| Compound | Symmetry | Case | Theory | Remark | Result |
|---|---|---|---|---|---|
| H/Si(110) (H-capped everywhere but the reacting site) | - | band of the bend of SiH bonded to three Si (4 modes per cell) at the reacting site before the step SiH3* → SiH* + H2(g) (at two bonded surface atoms (Si-SiH3 and Si-H)), 1.3 nm² surface cell | r2SCAN+rVV10 | - | ω_harm (lowest mode of the band) 610 cm-1; harmonic wavenumber of the highest mode in the band 650 cm-1 |
| non-crystalline SiOCN with 11 atom % H (represented by Si40O40N18C10H14) | - | one NH3 molecule, bottleneck site of one cell, centred 2.12 Å from the nearest atom of the original gas-free glass, encircled by 10 Si, 3 N and 7 O ring atoms, nearest contact hydrogen to hydrogen at 1.96 Å | r2SCAN+rVV10 | the glass is a bond-switching model | length of the diffusive jump over the energy barrier 2.6 Å; max. net displacement of a matrix atom in the diffusion jump 0.3 Å; hopping barrier for that one jump from its shallower minimum, using coarser settings 0.00 eV; single-hop migration barrier from the deeper site (coarser settings) 0.41 eV |
| TiSi | Pnma | N bound to the Si vacancy | r2SCAN+rVV10 on rescaled r2SCAN geometries | not checked against measurements | log10 of the vacancy concentration per host atom required to trap 50% of the N at 100 °C -36.7; log10 of the vacancy concentration per host atom required to trap 50% of the N at 400 °C -20.4; log10 of the vacancy concentration per host atom required to trap 50% of the N at 800 °C -12.8 |
| solid Ni(hfac)2(thf)2 | - | P42/mnm phase, molecular solid, 2 formula units in each primitive cell | r2SCAN-D4//rev-vdW-DF2 | the same calculation in rev-vdW-DF2 missed its lab check on differences between like compounds | vibrationless sublimation energy Δ_subE at 0 K 108.1 kJ/mol; Δ_subH at 298 K (approximated by static Δ_subE − 2RT) 103.2 kJ/mol; DFT-D4 dispersion term in the electronic sublimation energy 80.1 kJ/mol |
| gaseous V(NMe2)2 | - | name: bis(dimethylamido)vanadium | ωB97M-V//ωB97X-D3(BJ) | a ground state's spin is unsure; spin-contaminated | ΔE_relax (anion, neutral geometry → anion geometry) -0.11 eV |
| polar orthorhombic (Pca21) Hf0.5Zr0.5O2 with Al on 6.25% of the cation sites, compensating vacancies on 1.56% of the O sites and uncompensated vacancies on 1.56% of the O sites | - | stress-free, one quasi-random Hf15Zr15Al2O62 cell, uniform polarization reversal with the polar and spacer layers swapping roles | HSE06 on r2SCAN+rVV10 geometries | not checked against measurements | energy barrier to polarisation reversal, ΔE_b 51.6 meV per formula unit |
| gaseous Pd(allyl)⁻ | - | singlet, rearranged, anion of: (allyl)palladium | r2SCAN-D4//ωB97X-D3(BJ) | - | relative electronic energy of the triplet (singlet = 0) 0.41 eV |
| W solute at the Σ5(310)[001] STGB in bcc Mo | - | 0.78 nm² per solute atom | r²SCAN | this method missed its lab check | E_seg,min (from a bulk Mo substitutional site, negative if bound) 0.02 eV |
| gaseous PCl(NHtBu) | - | name: (tert-butylamido)chlorophosphorus | ωB97M-V//ωB97X-D3(BJ) | not checked against measurements | adiabatic EA 1.29 eV |
| bimolecular gas-phase exchange RhCl(CO)2 + Al(C2H5)3 → Rh(C2H5)(CO)2 + Al(C2H5)2Cl | - | - | ωB97X-D3(BJ) | - | Rh–C internuclear separation for the new bond in the first-listed product 2.05 Å; Mayer bond order (MBO) of the newly formed Rh–C bond in the first product 0.75; Hirshfeld atomic charge of rhodium in product 1 0.14 e; length of the newly formed Al–Cl bond in the second product 2.11 Å; Mayer bond order between the newly bonded Al and Cl atoms in the second product 1.14; Hirshfeld charge on Al in the second product 0.56 e |
| Ru(0001) with 1.0×10¹⁴ cm⁻² Br adsorbed on the terrace | - | etch step *RuBr + *Br → RuBr2(g) (the Ru is an adatom, and takes Br from the terrace), 1.01 nm² supercell | r2SCAN+rVV10 | not checked against measurements | energy change of the surface reaction up to the adsorbed products, without desorption -0.02 eV |
| an O vacancy near the interface of Hf0.5Zr0.5O2/SiO2 on Si(001) | - | 0.1 Å into the amorphous SiO2 from interface 2, the first interface of SiO2 with Hf0.5Zr0.5O2, total charge 0, reaction: the O vacancy + H2 → 2 H on its cations | HISS | one path at one site in one model; not checked against measurements | relative energy of the initial state (zero: separated neutral site and H2 gas molecule) 0.62 eV; transition-state energy, E_TS, with the bare neutral site and H2 in the gas phase as the energy zero 1.13 eV; energy change from the isolated neutral site and gaseous H2 to the final state -1.69 eV |
| alpha-quartz SiO2 | P3221 | Os on Si's site, net spin 0 μB at charge 0 and 1 μB at charge -1, in a metastable form at charge -1 | r²SCAN | the spin is unsure; a lower electronic state was found; the carrier changes its orbital on the way; a real capture probably passes through an excited state; from an extrapolated curve; such barriers missed their lab check, and real ones can be far lower | ΔE_b for electron capture, q = 0 (classical, from potential energy curves along the configuration coordinate) 0.05 eV; classical barrier for hole capture at charge state -1 (configuration-coordinate diagram) 1.09 eV |
| gas-phase dissociative ionization e⁻ + RuCpMe → RuMe + Cp⁺ + 2 e⁻ | - | - | CCSD(T)//ωB97X-D3(BJ) | not checked against measurements; some of this molecule's thresholds have a large triples correction | minimum energy thermochemically required for the reaction at 0 K 12.64 eV |
| the gas-phase reaction HfBr(NMe2)3 → HfBr(NMe2)2 + NMe2 | - | - | PBE0-D3(BJ) | - | reactant Hf-N distance to the leaving group 2.007 Å; total Wiberg-Mayer bond order to the leaving ligand 1.03; relaxed force constant of the cleaved bond, before cleavage 330 N/m; sum of Bader atomic charges over the leaving ligand in the reactant -0.56 e; vertical electronic dissociation energy (unrelaxed fragments) 421 kJ/mol |
| Al(CH3CH(CH2)CH3)Cl(ads) on RhAl(110) (Al/Rh-terminated) | - | - | rev-vdW-DF2 | - | minimum adsorbate–surface Al–Rh distance 2.54 Å; d_min(Al_ads-Al_surf) 2.83 Å; minimum adsorbate–surface Cl–Al distance 2.54 Å; intramolecular Al–C bond length of the adsorbed species 1.98 Å; longest C–C bond in the adsorbed species 1.54 Å; intramolecular Al–Cl bond length of the adsorbed species 2.29 Å |
| clean TiN(100) slab | - | Hf atom (bonded to 4 O, and to N of the surface) of intact adsorbed Hf(OMe)4, coverage 0.86 × 10¹⁴ cm⁻² | PBEsol ΔSCF on r2SCAN+rVV10 geometries | not checked against measurements; less sure for a transition metal in a compound | core-level Hf 4f7/2 binding-energy shift (relative to Hf bonded to 4 O in gaseous Hf(OMe)4, after adding the adsorbate-free surface's work function) -2.63 eV |
| InGaZnO4 | P2/m | Mg on Zn's site next to a vacancy of Ga, Ga and Zn ordered in rows, charge -3, atom: O with 1 Ga at 1.86 Å, 1 Mg at 1.96 Å, 1 Zn at 1.96 Å and 1 In at 2.42 Å, 2.0 Å from the defect | r2SCAN ΔSCF | such values missed their lab check | ΔE_B(O 1s) relative to the same site in the perfect lattice -1.68 eV; ΔE_B(O 1s) relative to the perfect-crystal O site average -1.61 eV; initial-state contribution to the O 1s core-level shift relative to the same site in the perfect crystal -1.82 eV; final-state contribution to the O 1s core-level shift relative to the same site in the perfect crystal 0.14 eV |
| a-HfO2 with 6.7 F/nm² | - | ligand transfer F* + Hacac → acac* + HF, which hands acac to a top Hf atom (originally bonded to 5 F and 1 O), 1.19 nm² supercell | ωB97M-V//r2SCAN+rVV10 | r2SCAN+rVV10 missed its lab check on barriers; a higher saddle may lie on the way; one patch of a glass that a learned potential made; the barrier may be largely the molecule's release from another site; the product has a lower form; the saddle may be that of another motion; the surface is metastable, as it has a lower form | overall energy barrier, desorption included (largest energy rise from any state to any later state) 2.03 eV |
| one Mo atom on free-standing graphene with a divacancy whose 4 rim atoms each carry one H | - | - | rev-vdW-DF2 on r2SCAN+rVV10 geometries | not checked against measurements; a lower state that displaces an atom of the sheet isn't counted | ΔE‡ for passage through the sheet from the most stable site 3.96 eV |
| 5-layer WS2 with AbA CaC AcA CbC BcB stacking | - | site order: bottom to top, uppercase = anion | HSE06 on r2SCAN+rVV10 geometries | not checked against measurements | CB edge position (0.53 of the way from the zone centre to K) vs. top vacuum level -3.863 eV; proportion of the conduction-band-edge state localised in layer 1 from the bottom 8 %; proportion of the conduction-band-edge state localised in layer 2 from the bottom 31 %; proportion of the conduction-band-edge state localised in layer 3 from the bottom 37 %; proportion of the conduction-band-edge state localised in layer 4 from the bottom 18 %; proportion of the conduction-band-edge state localised in layer 5 from the bottom 6 % |
| gas-phase ion-pair formation e⁻ + WCp(CO)(NO) → W(CO)(NO)⁺ + Cp⁻ + e⁻ | - | - | ωB97M-V//ωB97X-D3(BJ) | not checked against measurements; the double hybrid and the other functionals disagree; a ground state's spin is unsure; spin-contaminated | minimum energy thermochemically required for the reaction at 0 K 10.59 eV |
| alpha-Al2O3 | - | Br replacing O (Br_O), M_tot = 2 μ_B at q = +3, M_tot = 1 μ_B at q = +2 | DD-r2SCAN | one charge is never the lowest (negative U); the spin is unsure | total mass-weighted distortion ΔQ (+3/+2) 2.20 amu^½ Å; largest single-atom relaxation between charge states +3 and +2 0.21 Å |
| gaseous Ta(OEt)2 | - | name: diethoxotantalum | ωB97M-V//ωB97X-D3(BJ) | not checked against measurements; a ground state's spin is unsure; spin-contaminated | first adiabatic ionization energy 6.52 eV |